[r2SCAN+rVV10 + harmonic transition-state theory on rescaled r2SCAN geometries and vibrations] cubic Nb (Im-3m), interstitial Cl (Cl_i) diffusion (remark: not checked against measurements): log10 diffusivity (m²/s, T = 100 °C) = -21.3, log10 diffusivity (m²/s, T = 400 °C) = -14.9, log10 diffusivity (m²/s, T = 800 °C) = -11.9, diffusion activation energy Q (from the slope of the Arrhenius plot at 400 °C) = 1.08 eV, log10 of the diffusion pre-exponential factor D0 (m²/s) at 400 °C = -6.8
[r2SCAN meta-GGA] α-cristobalite SiO2(101) with 4.9 single silanols per nm², then modified (added HCl: 0.6 per nm²), recoil ejection of SiCl from the surface, kick along the outward normal to the group SiCl as a whole, which has 3 Si-O bonds to the surface and whose Si lies 3.51 Å below the highest atom, 1.63 nm² cell at 0 K (remark: not checked against measurements): unrelaxed binding energy of SiCl (cost of removal as a neutral unit, all atoms fixed) = 15.88 eV
[PBEsol on r2SCAN+rVV10 geometries] short-circuited W(110)/Hf0.5Zr0.5O2(001)/W(110) capacitor with a polar Pca2_1 film, 8 cation layers thick, ordered alloy under +2% biaxial strain, bcc W strained to match the film, abrupt interfaces, single domain, polarization relative to cubic fluorite (remark: the same calculation in r2SCAN+rVV10 missed its lab check; includes any change in the interface's bonding): change in electron barrier height on polarisation reversal (pointing away from the electrode minus towards it) = -0.60 eV
[PBEsol on HSE06 geometries] ZnO, nearest-neighbor Ag_Zn–Al_Zn pair, charge +1, spin 1/2, about C1 symmetry, nucleus: Zn with 4 O at 1.96 to 1.98 Å, 3.15 Å from the atom with the most spin (remark: the isotropic part lacks core polarization): a_iso(⁶⁷Zn) = -4.97 MHz, axial component (A∥ − A_iso)/2 of the ⁶⁷Zn hyperfine tensor = -1.94 MHz
[DD-r2SCAN] HfZrO4 (Pc), N on O's site, on the O site with 1 Hf + 2 Zr neighbours at a mean 2.11 Å, net spin 0 μB at charge +3 and 1 μB at charge +2, in a metastable form at charge +2 (remark: it has rearranged away from the named sites; a lower electronic state was found; the host also self-traps holes; such values missed their lab check): Franck-Condon photoionization energy for hole release from charge +3 = 5.66 eV
[TASK] interstitial H atom in the vicinity of the a-La2O3/a-HfO2 interface, at a depth of 5.3 Å in amorphous La2O3 from interface 2, bonded to 1 La + 1 O for q = +1 and to 3 La for q = -1 (remark: one site in one model; shallow levels aren't counted; includes a wider rearrangement of the stack): equilibrium charge state for EF = E_VBM of a-La2O3 = 1 e, charge state of lowest formation energy at the conduction band minimum of amorphous La2O3 = -1 e
[HSE06 hybrid DFT] corundum (Al2O3), point defect Mn_Al, charge -1, spin 5/2, about C3 symmetry, nucleus: Al with 6 O at 1.80 to 2.00 Å, 3.16 Å from the atom with the most spin, mean of 3 alike (remark: the isotropic part lacks core polarization): a_iso(²⁷Al) = 1.26 MHz, ²⁷Al dipolar hyperfine coupling b (A∥ = a_iso + 2b) = 0.63 MHz
[RPBE//rev-vdW-DF2] CH3C(CH)NH2(a) → CH3C(C)NH2(a) + H(a) on CoSi2(110)-Co/Si (remark: not checked against measurements): reaction energy with each species adsorbed separately = 0.34 eV
[DD-PBE0 on HSE06 geometries] InP, nearest-neighbor P_In–Si_In pair, charge +2, spin 1/2, about Cs symmetry, nucleus: In with 4 P at 2.54 to 2.63 Å, 6.7 Å from the atom with the most spin (remark: the isotropic part lacks core polarization): A_iso(¹¹⁵In) = 127 MHz, b(¹¹⁵In) (A∥ = a + 2b) = 12.2 MHz
[r2SCAN+rVV10] polar o-ZrO2 co-doped on the cation sublattice with Sr (3.12%) and W (3.12%), stress-free, single Zr30SrWO64 special quasirandom structure, lowest-barrier path found without constraints for polarization reversal in 32 formula units: volume per cation at the transition state = 34.45 Å3, computed band gap (at the transition state) = 3.3 eV
[r2SCAN meta-GGA] cubic RuSi (Pm-3m), under (001)[100] shear, all other stress components relaxed: true stress in shear at 1.4% strain = 1.06 GPa, true stress in shear at 3.5% strain = 2.95 GPa, true stress in shear at 7% strain = 6.60 GPa, true stress in shear at 10.5% strain = 10.4 GPa
[DD-PBE0 + transition-state theory with r2SCAN prefactors] H interstitial in amorphous In-Zn-O (In:Zn = 1:2), realization no. 7 of the 156-atom cell (remark: a learned potential made the glass; the activation energy is too high, to judge by measurements; corrected for the glass's own relaxation): activation energy for defect diffusion (charge +1, 100–400 °C) = 1.02 eV, log10 of the diffusion pre-exponential factor D0 in cm²/s, charge state +1, 100 to 400 °C = -1.6
[RPBE//rev-vdW-DF2] the reaction Rh(CH2CHCH2)(CO)2* → Rh(CH2CHCH)(CO)2* + H* on Rh(211) precovered with 1.9 CH2CHCH2 per nm², 1.07 nm² cell: transition-state level on the energy profile, with the gas-phase reactant as zero = -0.52 eV, coverage-induced shift of the transition-state energy from its clean-surface value, both relative to the gas phase = 1.34 eV
[r2SCAN-D4//ωB97X-D3(BJ)] gas-phase reaction Ta(CH3)2(OH)Cl2 + H2O → Ta(CH3)(OH)2Cl2 + CH4 (remark: the same calculation in ωB97M-V missed its lab check on activation energies): enthalpic barrier at 298 K from infinitely separated reactants along the singlet reaction path = 15.0 kJ mol⁻¹
[r2SCAN+rVV10//rev-vdW-DF2] Hf(CH3)Cp2 adsorbed on Si-terminated HfSi(210) (axes b < c < a) (remark: the same calculation in rev-vdW-DF2 missed its lab check): energy of formation from Hf(s), CH4(g) and H2(g) = 10.03 eV
[HSE06 hybrid DFT] monoclinic ZrO2, nearest-neighbor Nb_Zr–v_O pair, charge -1, spin 1, on the O site with 4 Zr at a mean 2.21 Å, about C1 symmetry, nucleus: Zr with 6 O at 2.01 to 2.32 Å, 3.3 Å from the atom with the most spin (remark: hardly checked against measurements for such a metal; the isotropic part lacks core polarization): Zr-91 spin-dipolar hyperfine constant A_dip (A∥ = A_iso + 2A_dip) = 1.19 MHz